Simulation summary

compound, symmetry, functional, avg. 1NN shell distance (Rb site) [Å]
As4 B1 Ga1 Rb6, "C2, no. 5", DFT-HSE06, 3.744